Calculated properties

r²SCAN gives K3LiSe2O6 [No. 164] an electron density-of-states effective mass of 2.2 mₑ, an effective density of states in the conduction band at 300 K of 8.1e+19 per cm³, an energy separation between the two lowest conduction bands of 0.00 eV, a hole effective mass of 16 mₑ, a m*_DOS,h of 17 mₑ and a hole effective density of states (Nv) at 300 K of 1.8e+21 per cm³. r²SCAN+U predicts that UTa3O10 [Fddd] has an electron density-of-states effective mass of 18 mₑ, an effective density of states in the conduction band at 300 K of 1.9e+21 per cm³, a ΔE to next CB (same spin) of 0.00 eV, an opposite-spin CB edge relative to the overall CB minimum of 0.30 eV, a m*_DOS,h of 16 mₑ and a hole effective density of states (Nv) at 300 K of 1.7e+21 per cm³. r²SCAN+rVV10 predicts that Pb2FrF5 [No. 139] has an electron density-of-states effective mass of 0.75 mₑ, an effective density of states in the conduction band at 300 K of 1.6e+19 per cm³, an energy separation between the two lowest conduction bands of 0.25 eV, a hole effective mass of 0.93 mₑ, a m*_DOS,h of 2.5 mₑ and a hole effective density of states (Nv) at 300 K of 9.8e+19 per cm³. r²SCAN+rVV10 predicts that C30H24N4 [No. 2] has an electron density-of-states effective mass of 7.0 mₑ, an effective density of states in the conduction band at 300 K of 4.7e+20 per cm³, an energy separation between the two lowest conduction bands of 1.92 eV, a hole effective mass of 29 mₑ, a m*_DOS,h of 12 mₑ and a hole effective density of states (Nv) at 300 K of 9.9e+20 per cm³. r²SCAN gives copper zinc tin sulphide (Cu2ZnSnS4) [No. 112] an electron density-of-states effective mass of 0.13 mₑ, an effective density of states in the conduction band at 300 K of 1.1e+18 per cm³, an energy separation between the two lowest conduction bands of 0.90 eV, a hole effective mass of 0.81 mₑ, a m*_DOS,h of 1.1 mₑ and a hole effective density of states (Nv) at 300 K of 2.7e+19 per cm³. r²SCAN predicts that UTm2Na2S6 [No. 12] has an electron density-of-states effective mass of 12 mₑ, an effective density of states in the conduction band at 300 K of 1e+21 per cm³, a ΔE to next CB (same spin) of 0.16 eV, a hole effective mass of 45 mₑ, a m*_DOS,h of 20 mₑ and a hole effective density of states (Nv) at 300 K of 2.2e+21 per cm³. r²SCAN+rVV10 gives Al2CuBr8 [No. 12] an electron density-of-states effective mass of 16 mₑ, an effective density of states in the conduction band at 300 K of 1.6e+21 per cm³, a ΔE to next CB (same spin) of 3.51 eV, a hole effective mass of 9.1 mₑ, a m*_DOS,h of 7.7 mₑ and a hole effective density of states (Nv) at 300 K of 5.4e+20 per cm³. r²SCAN gives potassium hyperoxide (KO2) [No. 15] an electron density-of-states effective mass of 28 mₑ, an effective density of states in the conduction band at 300 K of 3.8e+21 per cm³, a ΔE to next CB (same spin) of 0.00 eV, a hole effective mass of 34 mₑ, a m*_DOS,h of 28 mₑ and a hole effective density of states (Nv) at 300 K of 3.8e+21 per cm³. r²SCAN+rVV10 predicts that YMnInTe3 [P21/m] has an electron density-of-states effective mass of 1.2 mₑ, an effective density of states in the conduction band at 300 K of 3.3e+19 per cm³, a ΔE to next CB (same spin) of 0.04 eV, a hole effective mass of 0.39 mₑ, a m*_DOS,h of 0.62 mₑ and a hole effective density of states (Nv) at 300 K of 1.2e+19 per cm³. r²SCAN gives VNpTlO6 [No. 5] an electron density-of-states effective mass of 5.2 mₑ, an effective density of states in the conduction band at 300 K of 3e+20 per cm³, a ΔE to next CB (same spin) of 0.22 eV, an opposite-spin CB edge relative to the overall CB minimum of 0.42 eV, a m*_DOS,h of 26 mₑ and a hole effective density of states (Nv) at 300 K of 3.3e+21 per cm³. r²SCAN gives SnIn2TeO8 [No. 65] an electron density-of-states effective mass of 0.23 mₑ, an effective density of states in the conduction band at 300 K of 2.8e+18 per cm³, an energy separation between the two lowest conduction bands of 4.03 eV, a hole effective mass of 1.8 mₑ, a m*_DOS,h of 1.7 mₑ and a hole effective density of states (Nv) at 300 K of 5.7e+19 per cm³. r²SCAN+U predicts that Fe5O3F7 [No. 5] has an electron density-of-states effective mass of 15 mₑ, an effective density of states in the conduction band at 300 K of 1.4e+21 per cm³, a ΔE to next CB (same spin) of 0.03 eV, an opposite-spin CB edge relative to the overall CB minimum of 0.27 eV, a m*_DOS,h of 14 mₑ and a hole effective density of states (Nv) at 300 K of 1.3e+21 per cm³. r²SCAN gives Na2HfSi2O7 [P-1] an electron density-of-states effective mass of 0.51 mₑ, an effective density of states in the conduction band at 300 K of 9e+18 per cm³, an energy separation between the two lowest conduction bands of 0.92 eV, a hole effective mass of 3.6 mₑ, a m*_DOS,h of 4.3 mₑ and a hole effective density of states (Nv) at 300 K of 2.2e+20 per cm³. r²SCAN+rVV10 predicts that MoW3Te2Se6 [No. 187] has an electron density-of-states effective mass of 1.3 mₑ, an effective density of states in the conduction band at 300 K of 3.9e+19 per cm³, an energy separation between the two lowest conduction bands of 0.27 eV, a hole effective mass of 0.90 mₑ, a m*_DOS,h of 1.8 mₑ and a hole effective density of states (Nv) at 300 K of 6.3e+19 per cm³. r²SCAN+rVV10 gives LaPb2NaS4 [No. 139] an electron density-of-states effective mass of 0.42 mₑ, an effective density of states in the conduction band at 300 K of 6.7e+18 per cm³, an energy separation between the two lowest conduction bands of 0.26 eV, a hole effective mass of 0.19 mₑ, a m*_DOS,h of 0.28 mₑ and a hole effective density of states (Nv) at 300 K of 3.8e+18 per cm³. r²SCAN+rVV10 gives C8H7ClFNO [No. 9] an electron density-of-states effective mass of 6.8 mₑ, an effective density of states in the conduction band at 300 K of 4.5e+20 per cm³, an energy separation between the two lowest conduction bands of 0.01 eV, a hole effective mass of 8.1 mₑ, a m*_DOS,h of 10 mₑ and a hole effective density of states (Nv) at 300 K of 7.9e+20 per cm³.